Crystal	Symmetry	experimental value	Functional	Shear modulus [GPa]	Young's modulus [GPa]	Poisson ratio	Density [g/cm³]	Hydrostatic bulk modulus [GPa]	Universal anisotropy index
pyrochlore Lu2Ge2O7	-	-	DFT-r2SCAN	131	329	0.26	8.53	226	0.04
K2S2O6	P321	density 2.278 g/cm³ (trigonal)	DFT-r2SCAN	10.0	24.6	0.23	2.28	15.2	0.32
Sc2Zn15Ga2	R-3m, rhombohedral	-	DFT-r2SCAN	59.2	147	0.24	6.98	94.3	0.07
HfZrO	P3m1, trigonal	-	DFT-r2SCAN	104	263	0.26	10.1	180	0.32
LaCuIn4	Cmcm, orthorhombic	-	DFT-r2SCAN	27.6	72.5	0.31	7.71	64.1	0.50
Y4SbSe3	I4/mmm, tetragonal	-	r2SCAN+rVV10	40.8	105	0.28	5.88	79.8	2.5
Ge2WF8	P-1	-	r2SCAN+U+rVV10	12.9	32.2	0.25	4.90	16.8	2.9
Pd4SnSi3	Pm, monoclinic	-	DFT-r2SCAN	52.6	140	0.34	8.15	142	1.5
Ta2Co12P7	P-6, hexagonal	-	DFT-r2SCAN	112	292	0.30	9.13	247	0.03
KB5O7(OH)2	P2_1/c, monoclinic	-	DFT-r2SCAN	16.7	43.4	0.30	2.13	35.8	5.0
Mg3IrPt2	P4/mmm, tetragonal	-	DFT-r2SCAN	37.4	103	0.38	12	143	27
Ca6TiO8	Fm-3m, cubic	-	DFT-r2SCAN	77.8	190	0.22	3.31	115	0.01